First-principles data

Q: What does PBEsol on HSE06 geometries give for titanium substituting for hafnium neighboring indium substituting for hafnium in m-HfO$_{2}$ (charge 0, spin 1/2, about C1 symmetry, nucleus: Hf with 7 O at 2.03 to 2.24 Å, 3.94 Å from the atom with the most spin) (remark: hardly checked against measurements for such a metal; a lower, rearranged state exists; the isotropic part lacks core polarization)?
A: The isotropic hyperfine coupling constant of ¹⁷⁷Hf is -2.84 MHz and the ¹⁷⁷Hf dipolar HFC A$_{dip}$ (A∥ = A$_{iso}$ + 2A_dip) is -0.07 MHz.